Simulation summary

Q: What does DFT (PBE) give for ZnCdCu4O6 (space group Cm)?
A: The mean distance from the Cu site to its 4 nearest neighbours is 1.960 Å.

Q: What does DFT (PBE) give for GeSiN2O (space group Cm) (-1.5% (001) biaxial strain)?
A: The lowest optical phonon at the zone centre (negative if imaginary) is 207.4 cm⁻¹.

Task: estimate the DFT (PBE) result for ZrTaNbN3 (space group C2/c) (-0.5% strain applied along the [001] axis).
Answer: calculated band gap 0.00 eV

Task: estimate the DFT (LDA) result for CuBS2 (space group I-42d) (+1.2% (001) biaxial strain).
Answer: hole mass (harmonic mean over directions) 0.593 m_e

Task: estimate the MACE-MPA-0 (machine-learned potential) result for BaSrTi2O6 (space group Cm).
Answer: formation energy -3.26 eV/atom

Q: What does DFT (LDA) give for Re2S3Te (space group Imm2) (remark: doubtful: it includes the strain energy of another functional's geometry)?
A: The formation energy is -0.44 eV/atom.

Task: estimate the DFT (PBEsol) result for GaAl (space group C2/m) (+2% (001) biaxial strain).
Answer: volume 17.4 Å³/atom

Task: estimate the hybrid DFT (HSE06) result for rutile TiO2 (space group P42/mnm).
Answer: calculated band gap 3.38 eV
Experiment gives it a band gap of 3.0 eV (rutile).

Task: estimate the MACE-MPA-0 (machine-learned potential) result for In4Al4As7Sb (space group Pm) (-0.5% (001) biaxial strain).
Answer: volume 26.9 Å³/atom

Q: What does vdW-DF2 give for MoSSe (space group Cm) (+1.5% (100) biaxial strain, out-of-plane dimension fixed)?
A: The hole mass (harmonic mean over directions) is 0.792 m_e.

Task: estimate the GFN1-xTB (tight binding) result for β-Si3N4 (at 10 gigapascals).
Answer: mean electron effective mass 1.24 m_e
When Si3N4 (amorphous) is measured, the electron mass is 0.5 m_e (film, approximate value).

Q: What does DFT (r2SCAN) give for inverse perovskite Sr3SnO?
A: The volume is 27.4 Å³/atom.

Task: estimate the DFT (PBEsol) result for In2GaAlSe6 (space group R3) (+1.5% strain applied along the [0001] axis).
Answer: energy relative to the unstrained cell 1.345 meV/atom and uniaxial stress, positive in tension 1.288 GPa

Task: estimate the DFT (PBE) result for MnCoAlSi (space group F-43m) (+0.75% strain applied along the [111] axis) (remark: doubtful).
Answer: density of states within about 0.2 eV of the Fermi level 0.743 states/eV per atom

Q: What does PBE+D3(BJ) give for WReS2Se2 (space group P3m1)?
A: The density of states within about 0.4 eV of the Fermi level is 0.443 states/eV per atom, the spin polarisation near the Fermi level is 8.24 % and the largest spin moment on one atom is 0.362 μB.

Q: What does DFT (r2SCAN) give for Li2SbAsO6 (space group R-3) (R-3 site ordering, fraction of unlike pairs = 0%)?
A: The volume is 10.3 Å³/atom.

Q: What does PBE+D3(BJ) give for Al2NP (space group Amm2) (remark: doubtful)?
A: The lattice constant a is 3.785 Å and the lattice constant b is 5.172 Å.

Task: estimate the DFT (LDA) result for CSi2 (space group Imma).
Answer: formation energy 0.43 eV/atom

Q: What does DFT (PBE) give for Al3P2As (space group Imm2) (remark: doubtful)?
A: The mean electron effective mass is 0.33 m_e.

Q: What does DFT (PBEsol) give for Ti2TaRu3 (space group P4/mmm) (remark: doubtful)?
A: The density of states within about 0.2 eV of the Fermi level is 0.530 states/eV per atom.

Q: What does DFT (PBE) give for TaV2Ga2 (space group P4/mbm)?
A: The volume is 15.1 Å³/atom.

Task: estimate the vdW-DF-cx result for zinc-blende GaN (space group F-43m) (remark: doubtful: it includes the strain energy of another functional's geometry).
Answer: formation energy -0.73 eV/atom
As measured, GaN (P63mc) has a formation enthalpy of -160 kJ/mol.

Task: estimate the GFN1-xTB (tight binding) result for Al5P3As2 (space group R3m).
Answer: volume 21.5 Å³/atom

Q: What does MACE-MPA-0 (machine-learned potential) give for Zr2TiSnTe8 (space group P2/m)?
A: The lowest optical phonon at the zone centre (negative if imaginary) is 22.42 cm⁻¹.

Task: estimate the PET-OMat-S (machine-learned potential) result for TaWCo6 (space group P4/mmm).
Answer: bulk modulus 234 GPa

Task: estimate the PW91 result for L12 Ni3Si (using the Ni3Ge cell parameters).
Answer: net magnetic moment 0.00 μB/atom

Task: estimate the PET-MAD-S 1.6 (machine-learned potential) result for TaO2F (space group P42/mmc) (at 3 gigapascals).
Answer: volume 14.7 Å³/atom

Task: estimate the DFT (PBEsol) result for CuVSSe (space group Pmm2) (-0.5% (001) biaxial strain).
Answer: lattice constant a 3.837 Å, lattice constant b 3.843 Å, lattice constant c 5.288 Å, density 4.803 g/cm³, mean distance to the nearest neighbour 2.289 Å and shortest distance from Se to its first shell of neighbours 2.408 Å

Q: What does DFT (PBEsol) give for ScPb2TaO6 (space group Pmm2) (+1% biaxial strain in the (001) plane)?
A: The calculated band gap is 2.41 eV.

Q: What does DFT (PBE) give for Nb2CP (space group P3m1)?
A: The formation energy is -0.13 eV/atom.

Q: What does GLLB-SC give for SnSSe (space group Cc) (-0.8% uniaxial strain along [010])?
A: The mean electron effective mass is 0.35 m_e.

Q: What does PET-OMat-S (machine-learned potential) give for α-GeTe (+2% (0001) biaxial strain) (remark: without LO-TO splitting)?
A: The highest zone-center phonon frequency is 138 cm-1.
In experiments on unstrained GeTe (rhombohedral, R3m), the highest zone-centre phonon is 122 cm⁻¹ (A1 mode, Raman).